Computed values

## gaseous ZrCl4(NCMe), name: (acetonitrile)tetrachlorozirconium
ωB97X-D3(BJ) results
maximum Cl-Zr-N angle: 180 degrees